First-principles data

| Crystal | Space group | Case | Functional | Remark | Result |
|---|---|---|---|---|---|
| monoclinic Ge₆Si₅Sn | Cm | neutral tin-on-silicon antisite (site 4 of 5), 36-atom cell | DFT-PBEsol | - | calculated largest energy gap near the Fermi level 0.274 eV; calculated energy gap between occupied and unoccupied states 0.274 eV |
| C15 HfFe2 | Fd-3m | - | DFT (r2SCAN) | - | near-Fermi-level density of states (DOS, window half-width ≈ 0.4 eV) 0.466 states/eV per atom; spin polarization P close to the Fermi level -0.98 %; maximum local spin moment 2.423 μ_B |
| trigonal zinc silicon nitride | P3m1 | carbon incorporated on the nitrogen sublattice (next to 1 Si), under +3.6% of biaxial strain in the (0001) plane (on the ordered crystal's own axes), 1 in 18 | vdW-DF-C09 | doubtful: the moment doesn't fit the electron count, so bands are partly filled on this k-mesh | calculated energy gap between occupied and unoccupied states 0.000 eV |
| Ag2In3 | - | (0001) film, about 12 Å thick, with Sn for the outermost In | DFT (LDA) | doubtful | near-Fermi-level density of states (DOS, window half-width ≈ 0.2 eV) 0.309 states/eV per atom |
| NiAs-type SnCu | P63/mmc | (10-10) surface, 7.3 Å film | DFT-PBE | doubtful | near-Fermi-level density of states (DOS, window half-width ≈ 0.2 eV) 0.515 states/eV per atom |
| hexagonal PtRu | P6̄m2 | (112̄0) surface, 6.8 Å film | PET-OMat-S (machine-learned potential) | - | surface energy 2.32 J/m² |
| hexagonal La₃Sc | P6₃/mmc | - | DFT-PBE | doubtful: it includes the strain energy of another functional's geometry | E_form 0.11 eV/atom |
| orthorhombic FeNi | Fmmm | - | DFT-PBEsol | - | a-axis length 4.918 Å; b lattice parameter 7.037 Å; unit cell dimension c 9.993 Å |